Compound; Symmetry; Case; Theory; Remark; Result
orthorhombic Ru8SeCl19Br4; No. 38; -; mBEEF; -; density of states N(E) averaged over approximately EF ± 0.4 eV 0.659 states/eV per atom
tetragonal La2MnIr3Si4; No. 115; neutral antisite Mn on the La sublattice (Mn_La), 30-atom supercell; HSE06; -; "density of states N(E) averaged over approximately EF ± 0.4 eV 0.428 states/eV per atom; near-EF spin polarization 1.30 %; total spin moment ms of the cell 15.79 Bohr magnetons; maximum site-projected spin moment 4.444 Bohr magnetons"
tetragonal HfZr12Al3; No. 123; neutral vacancy on the Zr sublattice (V_Zr) (site 1 of 5), 32-atom supercell; WC; -; density of states N(E) averaged over approximately EF ± 0.4 eV 1.092 states/eV per atom
tetragonal Ti7AgC8; No. 123; far configuration; r2SCAN; -; "density of states N(E) averaged over approximately EF ± 0.4 eV 0.215 states/eV per atom; pair association energy (negative favors association) -0.281 eV"
Zr5Co2Ga; I4/mcm; Sn substituting for Ga, 1 in 4; MS-PBEl; -; density of states N(E) averaged over approximately EF ± 0.4 eV 1.152 states/eV per atom
trigonal Si3GeSn2; No. 156; Pb at the Si position (Pb_Si) (site 5 of 6), 1 in every 18 substituted; r2SCAN; -; density of states N(E) averaged over approximately EF ± 0.4 eV 0.167 states/eV per atom
rhombohedral Ti6GaC; No. 148; N at the C position (N_C), 1 in every 4 substituted; r2SCAN; -; density of states N(E) averaged over approximately EF ± 0.4 eV 0.906 states/eV per atom
Sc4CNO2; I4/mmm; Zr substituting for Sc (next to 1 C, 1 N and 4 O), 1 in 16; LDA; -; density of states N(E) averaged over approximately EF ± 0.4 eV 0.213 states/eV per atom
tetragonal Mn3Co4Al; No. 139; neutral antisite Mn on the Co sublattice (Mn_Co), 32-atom supercell; mBEEF; -; "density of states N(E) averaged over approximately EF ± 0.4 eV 0.688 states/eV per atom; near-EF spin polarization 46.46 %; total spin moment ms of the cell 52.87 Bohr magnetons; maximum site-projected spin moment 3.510 Bohr magnetons"
Pt4Cu2Al9; P-1; neutral Cu-on-Pt antisite (next to 8 Al, 1 Cu and 2 Pt), 30-atom cell; vdW-DF-cx; -; density of states N(E) averaged over approximately EF ± 0.4 eV 0.215 states/eV per atom
hexagonal NbPdGe; No. 189; neutral interstitial H (H_i), 27-atom supercell; AM05; -; density of states N(E) averaged over approximately EF ± 0.4 eV 0.665 states/eV per atom
tetragonal MgY4Te5; No. 87; neutral interstitial Y (Y_i), 30-atom supercell; PBEsol; -; density of states N(E) averaged over approximately EF ± 0.4 eV 0.573 states/eV per atom
tetragonal TiNbMo6; No. 123; neutral antisite Mo on the Nb sublattice (Mo_Nb), 32-atom supercell; HSE06; -; density of states N(E) averaged over approximately EF ± 0.4 eV 0.502 states/eV per atom
B20 PtAl; No. 198; Co at the Al position (Co_Al), 1 in every 16 substituted; BEEF-vdW; -; "density of states N(E) averaged over approximately EF ± 0.4 eV 0.344 states/eV per atom; near-EF spin polarization -12.87 %; total spin moment ms of the cell 2.401 Bohr magnetons; maximum site-projected spin moment 1.864 Bohr magnetons"
hexagonal Ni24CrGe11; No. 189; -; r2SCAN+rVV10; -; "density of states N(E) averaged over approximately EF ± 0.4 eV 0.600 states/eV per atom; near-EF spin polarization 6.51 %; maximum site-projected spin moment 2.962 Bohr magnetons"
AgCo3CuAl3; P4mm; -; r2SCAN; -; "density of states N(E) averaged over approximately EF ± 0.4 eV 0.430 states/eV per atom; near-EF spin polarization -40.24 %; maximum site-projected spin moment 1.928 Bohr magnetons"
Co2ZrSi2; I4/mmm; Pb substituting for Si, 1 in 10; r2SCAN; -; density of states N(E) averaged over approximately EF ± 0.4 eV 0.549 states/eV per atom
cubic VPdNi4; No. 216; -; HSE06; -; density of states N(E) averaged over approximately EF ± 0.4 eV 0.553 states/eV per atom
tetragonal Ba2AgZn4Al3; No. 115; -; HSE06; -; density of states N(E) averaged over approximately EF ± 0.4 eV 0.421 states/eV per atom
Hf5TiN5; C2/m; neutral N vacancy (site 1 of 3), 33-atom cell; PBEsol; -; density of states N(E) averaged over approximately EF ± 0.4 eV 0.408 states/eV per atom
hexagonal Mg9Si5; No. 176; Bi at the Mg position (Bi_Mg) (11-fold site), 1 in every 18 substituted; LAK; -; density of states N(E) averaged over approximately EF ± 0.4 eV 0.139 states/eV per atom
ScCo6Ge6; P6/mmm; -; r2SCAN; -; density of states N(E) averaged over approximately EF ± 0.4 eV 0.551 states/eV per atom
orthorhombic CaIr2Sn2; No. 67; -; PBEsol; -; density of states N(E) averaged over approximately EF ± 0.4 eV 0.470 states/eV per atom
orthorhombic Mg2YAg; No. 63; -; r2SCAN; -; density of states N(E) averaged over approximately EF ± 0.4 eV 0.588 states/eV per atom
triclinic Co4Pt5Ni4; No. 2; -; SOGGA11; -; "density of states N(E) averaged over approximately EF ± 0.4 eV 1.291 states/eV per atom; near-EF spin polarization -51.87 %; maximum site-projected spin moment 1.801 Bohr magnetons"
hexagonal ordered TaAs0.4P0.6; No. 187; Si at the As position (Si_As), 1 in every 6 substituted; MGGAC; doubtful; density of states N(E) averaged over approximately EF ± 0.4 eV 0.244 states/eV per atom
monoclinic LaY5Sb6; No. 12; -; optPBE-vdW; -; density of states N(E) averaged over approximately EF ± 0.4 eV 0.160 states/eV per atom
tetragonal Ba2Au4ZnGe3; No. 115; Sb at the Ge position (Sb_Ge) (4-fold site), with 16.7% antimony; LDA; -; density of states N(E) averaged over approximately EF ± 0.4 eV 0.460 states/eV per atom
ZrNb3CN3; P3m1; neutral C vacancy, 32-atom cell; r2SCAN; -; density of states N(E) averaged over approximately EF ± 0.4 eV 0.363 states/eV per atom
hexagonal Y7Rh3; No. 186; neutral vacancy on the Y sublattice (V_Y) (site 2 of 3), 40-atom supercell; r2SCAN; -; density of states N(E) averaged over approximately EF ± 0.4 eV 0.919 states/eV per atom
Sr3Al2SnO9; P-3m1; neutral O interstitial, 45-atom cell; HLE17; -; density of states N(E) averaged over approximately EF ± 0.4 eV 0.534 states/eV per atom
W3Mo4; I4/mmm; neutral Mo vacancy (site 1 of 2), 35-atom cell; r2SCAN; -; density of states N(E) averaged over approximately EF ± 0.4 eV 0.532 states/eV per atom